Compound & Space group & System & Theory & Remark & Result \\
\hline
ordered In$_{0.875}$Al$_{0.125}$ & Fm-3m, cubic & - & HSE12s & doubtful & electronic density of states near the Fermi level (within about 0.4 eV) 0.536 states/eV per atom \\
B2 NiMn & Pm-3m & Bi substituting for Ni, 25% Bi & DFT-r2SCAN & doubtful & electronic density of states near the Fermi level (within about 0.4 eV) 0.521 states/eV per atom; spin polarization near the Fermi level -37.31 %; net spin magnetic moment per cell 18.44 μB; highest spin magnetic moment among all atomic sites 4.032 μB \\
Co2 Fe1 Ga1 & Fm-3m, cubic & W$_{Ga}$, 1 out of 8 & PET-OMat-S (machine-learned potential) & - & substitution energy 1.51 eV \\
(101)-oriented Ag1 Pd1 Sn4 surface & P4/mmm, tetragonal & 3.8 Å thick film & r2SCAN+SOC & - & computed VBM–CBM gap 0.00 eV \\
NiCuZnAl & P4mm & Sn substituting for Al, 1 in 8 & DFT-r2SCAN & - & cell length a 2.928 Å; unit cell dimension c 5.786 Å; mean dopant–neighbour distance over the 14 closest atoms 2.747 Å; relative change in volume per atom 2.064 % \\
CaIrGaAl & C2/m & (001) surface, 14.2 Å film & DFT-r2SCAN & - & E$_{vac}$ − E$_{F}$ 3.98 eV \\
(11-20)-oriented C1 S1 Y2 surface & P6$_{3}$/mmc, hexagonal & 5.5 Å thick film & DFT-HSE06 & - & E$_{vac}$ − E$_{CBM}$ 2.64 eV \\
ordered Cd$_{0.4}$Hg$_{0.4}$Zn$_{0.2}$S & Cm, monoclinic & - & DFT-PBEsol & - & computed VBM–CBM gap 0.42 eV \\